Simulation summary

Task: estimate the DD-r2SCAN + one-dimensional multiphonon theory with HSE06 coupling result for a nearest-neighbor Fᵢ–Li_Ga pair in wurtzite GaN (μ_tot(q = 0) = 1 μB, μ_tot(q = -1) = 0 μB) (remark: the same atoms are lower as another defect; from an extrapolated curve; such values missed their lab check badly, and real capture can be far faster).
Answer: σp (direct multiphonon, 300 K, q = -1) 9.7e-15 cm²

Task: estimate the HSE06 + one-dimensional multiphonon theory result for technetium substituting for zinc in B4 ZnO (μ_tot(q = +2) = 3 μB, μ_tot(q = +1) = 4 μB, q = +2 in a metastable atomic configuration) (remark: such values missed their lab check badly, and real capture can be far faster).
Answer: σp (direct multiphonon, 300 K, q = +1) 2.1e-20 cm², σp (direct multiphonon, 150 K, q = +1) 7.5e-22 cm², σp (direct multiphonon, 450 K, q = +1) 1.4e-19 cm², Cp (300 K, direct multiphonon capture, defect charge q = +1 before capture) 1.9e-13 cm³/s and activation energy of the hole capture cross section near 300 K for charge state +1 0.13 eV

Q: What does DD-r2SCAN + one-dimensional multiphonon theory with HSE06 coupling give for V_Ti in tetragonal SrTiO₃ (spin magnetic moments of 1 and 0 μB in charge states -1 and -2, respectively, metastable in charge state -2) (remark: one charge is never the lowest (negative U); depends on the cell's size; may include a distortion of the host itself; other routes probably dominate; such values missed their lab check badly, and real capture can be far faster)?
A: The σn(T = 300 K) for direct multiphonon capture of an electron at a defect of charge -1 is 8.7e-17 cm².

Task: estimate the HSE06 + one-dimensional multiphonon theory result for a nearest-neighbor Oᵢ–Hᵢ pair in quartz (SiO₂) (space group #154) (spin magnetic moments of 1 and 0 μB in charge states 0 and -1, respectively, metastable in charge state -1) (remark: from an extrapolated curve; other routes probably dominate; depends on where the coupling is taken; such values missed their lab check badly, and real capture can be far faster).
Answer: σp (direct multiphonon, 300 K, q = -1) 2.5e-15 cm², σp (direct multiphonon, 150 K, q = -1) 2.5e-15 cm², Cp (300 K, direct multiphonon capture, defect charge q = -1 before capture) 1.4e-08 cm³/s and activation energy of the hole capture cross section near 300 K for charge state -1 0.01 eV

Q: What does HSE06 + one-dimensional multiphonon theory give for Sr_Al in 2H-AlN (μ_tot(q = +1) = 2 μB, μ_tot(q = 0) = 1 μB) (remark: the carrier changes its orbital on the way; from an extrapolated curve; such values missed their lab check badly, and real capture can be far faster)?
A: The σp (direct multiphonon, 300 K, q = 0) is 7.3e-15 cm², the σp (direct multiphonon, 150 K, q = 0) is 1.1e-14 cm², the σp (direct multiphonon, 450 K, q = 0) is 5.4e-15 cm², the Cp (300 K, direct multiphonon capture, defect charge q = 0 before capture) is 6.8e-08 cm³/s and the activation energy of the hole capture cross section near 300 K for charge state 0 is -0.02 eV.

Q: What does DD-r2SCAN + one-dimensional multiphonon theory with HSE06 coupling give for Pd on Ga's site in CuAu-I ordered InGaAs2 (space group P-4m2) (net spin 1 μB at charge 0 and 0 μB at charge -1) (remark: other routes probably dominate; such values missed their lab check badly, and real capture can be far faster)?
A: The σn(T = 300 K) for direct multiphonon capture of an electron at a defect of charge 0 is 1.2e-20 cm².

Task: estimate the r2SCAN + one-dimensional multiphonon theory with HSE06 coupling result for Cd on Sn's site in rutile SnO2 (space group P42/mnm) (net spin 1 μB at charge -1 and 0 μB at charge -2) (remark: such values missed their lab check badly, and real capture can be far faster).
Answer: σn(T = 300 K) for direct multiphonon capture of an electron at a defect of charge -1 4.5e-18 cm²

Task: estimate the HSE06 + one-dimensional multiphonon theory result for a vanadium interstitial neighboring a substitutional Au atom in c-Si (μ_tot(q = +1) = 1 μB, μ_tot(q = 0) = 2 μB) (remark: may be a broken-symmetry spin state; from an extrapolated curve; other routes probably dominate; such values missed their lab check badly, and real capture can be far faster).
Answer: σp (direct multiphonon, 300 K, q = 0) 5.5e-16 cm², σp (direct multiphonon, 150 K, q = 0) 1.3e-16 cm², σp (direct multiphonon, 450 K, q = 0) 1.1e-15 cm², Cp (300 K, direct multiphonon capture, defect charge q = 0 before capture) 8.6e-09 cm³/s and activation energy of the hole capture cross section near 300 K for charge state 0 0.05 eV